{"formula": "Bi2Ba6K3SbO3", "sg": "C2/m", "xc": "GGA-PBEsol", "formation energy [eV per atom]": -1.52}
{"formula": "NbZrI6", "sg": "C2/m", "xc": "PBEsol+DMFT", "maximum dynamically screened moment of a d shell in the paramagnetic state [μB]": 1.494, "instantaneous d-shell moment (maximum over sites) [μB]": 2.069, "effective mass enhancement": 2.537}
{"formula": "SnTiBa2O6", "sg": "Fm-3m", "xc": "rigid-ion Morse (force field)", "bulk modulus B0 [GPa]": 159}
{"formula": "HfZrSn6S16", "sg": "Cm", "xc": "r²SCAN+D3(BJ)", "density ρ [g cm⁻³]": 4.513, "avg. NN distance rNN [Å]": 2.560, "cell length a [Å]": 47.92, "cell parameter along the b axis [Å]": 3.660, "c-axis length [Å]": 6.328, "β angle of the conventional unit cell [degrees]": 97.59}